Computed values

crystal & symmetry & case & functional & remark & result \\
\hline
densified a-SiO2 with one extra Ni atom & - & charge 0, mean over cells' lowest sites & DFT-r2SCAN & not checked against measurements; the glass is a bond-switching model & solution energy referenced to bulk Ni 2.88 eV; E_sol vs. isolated Ni atom -1.71 eV \\
ZrC & Fm-3m, #225 & point defect Nb_Zr & RPBE on r2SCAN geometries & not checked against measurements & heat of solution of niobium (references: bulk Nb and bulk Zr) 0.43 eV \\
Ta2AlC & P63/mmc, #194 & point defect In_i & optB86b-vdW on r2SCAN geometries & not checked against measurements; it pushes an atom of Al off its site & solution energy of In relative to bulk In 2.78 eV \\
TiB2 & P6/mmm & interstitial Cl, most stable site, Cl next to 1 B and 3 Ti, Cl taken from HCl with release of H2 & r2SCAN+rVV10 on rescaled r2SCAN geometries & not checked against measurements & solution energy without ZPE correction 12.85 eV; solution energy E_sol with r²SCAN ZPE 12.90 eV \\
an extra Rh atom in amorphous SiOₓ with x = 1.75 & - & charge 0, mean over cells' lowest sites & PBEsol on r2SCAN geometries & not checked against measurements; the glass is a bond-switching model & solution energy referenced to bulk Rh 2.55 eV; E_sol vs. isolated Rh atom -4.13 eV \\
Ag & Fm-3m & interstitial C, most stable site, C next to 6 Ag, C taken from diamond & DFT-r2SCAN & this method missed its lab check on heats of solution & solution energy without ZPE correction 4.12 eV \\
RhAl & Pm-3m, #221 & point defect Ru_Al & RPBE on r2SCAN geometries & not checked against measurements & heat of solution of ruthenium (references: bulk Ru and bulk Al) 3.50 eV \\
Nb4N3 & I4/mmm, #139 & point defect Mg_Nb, the lowest of the inequivalent sites, rich limits set by the pure elements or spontaneous vacancies, ignoring other compounds & optB86b-vdW on r2SCAN geometries & not checked against measurements & solution energy of Mg under Nb-rich conditions, relative to bulk Mg 0.32 eV; solution energy of Mg under N-rich conditions, relative to bulk Mg -1.69 eV \\